According to r²SCAN, Sn at the coincidence interface of Ru(0001) with Al-terminated α-Al2O3(0001) (one solute atom per 0.76 nm², matched at 3:1 surface cells, rotated by 30°, Al2O3 strained by -1.6% and -1.6%) (remark: this method missed its lab check; an idealized interface, with no sites tried inside the Al2O3; the cell's two interfaces act on each other across the thin layer; a lower structure may exist; a lower, rearranged form isn't counted) has a Rice-Wang embrittlement energy per solute atom, signed negative for embrittlers and positive for cohesion enhancers, solute ending up on the Ru fracture surface of -2.49 eV and a change in the Griffith work of interfacial separation due to the solute (solute on the Ru fracture surface) of -0.52 J/m². At the GGA-PBEsol level, La-doped Σ5 (210)[001] symmetric tilt grain boundary of bcc Mo (1 solute atom per 0.89 nm²) (remark: only its sign in r2SCAN was checked against measurements) shows a Rice-Wang embrittlement energy per solute atom, signed negative for embrittlers and positive for cohesion enhancers, solute at its lowest-energy site on either fracture surface of -3.23 eV. At the RPBE level, O in an interstitial site at the Si-terminated 3C-SiC(111)/Si-terminated CoSi$_2$(111) coincidence boundary (one impurity atom per 1.10 nm², near-coincidence match of 9:13 surface cells, in-plane rotation 13.9°, misfit accommodated by straining SiC 1.5% and 1.5%) (remark: the same calculation in r2SCAN missed its lab check; an idealized interface, with no sites tried inside the SiC) shows a ΔW$_{sep}$ per solute atom (Rice-Wang), solute on the CoSi$_2$ fracture surface, negative for embrittlement of 0.26 eV. At the r²SCAN level, Zn substituting for Al at the Σ3 (111)[1-10] symmetric tilt grain boundary in CsCl-type RuAl (one solute atom per 0.62 nm²) (remark: not checked against measurements; the fracture surfaces are metastable) shows a Rice-Wang embrittlement energy per solute atom, signed negative for embrittlers and positive for cohesion enhancers, solute at its lowest-energy site on either fracture surface of -0.26 eV, a change in ideal work of separation per area, solute in its most stable free-surface site on either side of -0.07 J/m² and a segregation energy at the free surface for the solute in its preferred site on either fracture surface, zero at a substitutional site in bulk RuAl (negative = segregates) of -0.96 eV. At the GGA-PBEsol level, interstitial O at the coincidence interface of C54 TiSi2(001) with N-terminated TiN(111) (one solute atom per 1.38 nm², matched at 7:19 surface cells, rotated by 4.2°, TiN strained by -3.1% and -3.6%, with a the shortest axis and c the longest) (remark: the same calculation in r2SCAN missed its lab check; an idealized interface, with no sites tried inside the TiN; may depend strongly on the coverage; the fracture surfaces are metastable; the conductor would break within itself first) shows a ΔW$_{sep}$ per solute atom (Rice-Wang), solute on the TiSi$_2$ fracture surface, negative for embrittlement of -1.78 eV. According to RPBE, Ar at the coincidence interface of Mo(001) with TiN(001) (one solute atom per 0.79 nm², matched at 8:9 surface cells, rotated by 45°, TiN strained by -0.7% and -0.7%) (remark: the same calculation in r2SCAN missed its lab check; an idealized interface, with no sites tried inside the TiN; a lower, rearranged form isn't counted) has a ΔW$_{sep}$ per solute atom (Rice-Wang), solute on the TiN fracture surface, negative for embrittlement of -4.71 eV. According to RPBE, interfacial Sc in the Cu(111)/Al$_2$O$_3$(0001) coincidence interface (alpha polymorph of Al$_2$O$_3$, Al-terminated) (one impurity atom per 0.72 nm², near-coincidence match of 13:4 surface cells, in-plane rotation 13.9°, misfit accommodated by straining Al$_2$O$_3$ -4.2% and -4.2%) (remark: the same calculation in r2SCAN missed its lab check; an idealized interface, with no sites tried inside the Al2O3; the cell's two interfaces act on each other across the thin layer; the fracture surfaces are metastable) has a Rice-Wang embrittlement energy per solute atom, signed negative for embrittlers and positive for cohesion enhancers, solute ending up on the Cu fracture surface of 1.98 eV. According to r²SCAN, P at the Mo/TaN coincidence phase boundary, (110) plane of Mo against the N-terminated (0001) plane of WC-type TaN (one impurity atom per 1.05 nm², near-coincidence match of 15:14 surface cells, in-plane rotation 0.4°, misfit accommodated by straining TaN 1.4% and -0.7%) (remark: this method missed its lab check; an idealized interface, with no sites tried inside the TaN; the fracture surfaces are metastable) has a Rice-Wang embrittlement energy per solute atom, signed negative for embrittlers and positive for cohesion enhancers, solute ending up on the Mo fracture surface of -1.91 eV and a change in the Griffith work of interfacial separation due to the solute (solute on the Mo fracture surface) of -0.29 J/m².